- RbK3Zn2H8 (P-3m1): r2SCAN shifted to the HSE06 gap absorption threshold for vertical transitions at α = 1 μm⁻¹ 4.27 eV, calculated energy difference ΔE (absorption onset minus band gap) 0.01 eV, absorption threshold for vertical transitions at α = 10 μm⁻¹ 5.14 eV, linear absorption coefficient (direct transitions, 589 nm) 0.00 per μm, maximum theoretical PV efficiency for a 0.5-micrometer-thick absorber (direct absorption only) 0.0 %
- C<sub>6</sub>H<sub>14</sub>ClGdN<sub>10</sub>O<sub>7</sub> (P-1, No. 2): r2SCAN+rVV10 shifted to the HSE06 gap absorption threshold for vertical transitions at α = 1 μm⁻¹ 5.55 eV, calculated energy difference ΔE (absorption onset minus band gap) 0.12 eV, absorption threshold for vertical transitions at α = 10 μm⁻¹ 5.73 eV, linear absorption coefficient (direct transitions, 589 nm) 0.00 per μm, maximum theoretical PV efficiency for a 0.5-micrometer-thick absorber (direct absorption only) 0.0 %